Calculations on a vacant P site in InP (charge 0, spin 1/2, about D2d symmetry, nucleus: P with 4 In at 2.55 to 2.57 Å, 2.57 Å from the atom with the most spin, mean of 8 alike) with PBEsol on HSE06 geometries (remark: this charge is never the stable one; a mean over unlike nuclei or directions; the isotropic part lacks core polarization; in a test radical the isotropic part was over 25% off the all-electron value) yield a ³¹P Fermi contact hyperfine constant of 77.4 MHz and an anisotropic part of the ³¹P hyperfine tensor, (A∥ − a_iso)/2 of 11.3 MHz.